At the DD-RSH-CAM level, Co at the Y position in rhombohedral FOY shows a shortest Co–O bond length, q = +3 of 1.82 angstrom, an off-center displacement of Co (charge state +3) of 0.74 angstrom, a shortest Co–O bond length, q = 0 of 1.84 angstrom, an off-center displacement of Co (charge state 0) of 0.57 angstrom, a shortest Co–O bond length, q = -1 of 2.07 angstrom and an off-center displacement of Co (charge state -1) of 0.34 angstrom.
At the PBEsol + non-self-consistent spin-orbit coupling on rescaled r2SCAN geometries level, a free-standing (110) slab, 1.12 nm thick, of W in Im3̄m, #229 (5-atomic-layer slab, ordered O adsorption on the top side at a coverage of 7 × 10¹⁴ atoms/cm²) shows a density of states at the Fermi energy per conductor atom of 0.590 states/(eV atom).
According to HSE06 on r2SCAN geometries, an H on metal at an O vacancy holding two H (charge +2) in amorphous In-Ga-Zn-O (In:Ga:Zn = 1:3:2) (remark: such values missed their lab check, which had only other elements; a learned potential made the glass; some sites include a lasting rearrangement of the glass) has a ²H nuclear quadrupole coupling constant C_Q (mean absolute value, 8 sites) of 0.067 MHz, a lowest absolute value of C_Q(²H) across 8 sites of 0.033 MHz, a max abs(C_Q) for ²H over 8 sites of 0.106 MHz and a ²H C_Q magnitude std. dev. (1σ, 8 sites) of 0.024 MHz.
According to r2SCAN ΔSCF on HSE06 geometries, a Ga atom (bonded to 3 N at 1.93 to 1.94 Å; 2.0 Å from the defect's centre; 1.6 Å into the Al0.25Ga0.75N from the interface at the Ga face (0001) of GaN) at an N vacancy (charge +1; 1.0 Å into the Al0.25Ga0.75N from the interface at the Ga face (0001) of GaN) in a stack of pseudomorphic Al0.25Ga0.75N on GaN(0001) (remark: atoms' shifts narrowly missed their lab check; one small model of the interface; the alloy is an ordered stand-in) has a Ga 2p core-level shift (CLS) referenced to the same atom in the defect-free cell of 0.55 eV.